DFT results

r2SCAN on HSE06 geometries run on rutile TiO₂ (P4₂/mnm, tetragonal), Mn atom occupying a Ti lattice site (Mn_Ti), charge -2, spin 5/2, about D2h symmetry, nucleus: Ti with 6 O at 1.87 to 1.99 Å, 3.56 Å from the atom with the most spin, mean of 4 alike (remark: hardly checked against measurements for such a metal; in a test radical the isotropic part was over 25% off the all-electron value) finished: ⁴⁷Ti Fermi contact term a_iso = 0.16 MHz, dipolar hyperfine constant T for ⁴⁷Ti (A∥ = a_iso + 2T) = -0.16 MHz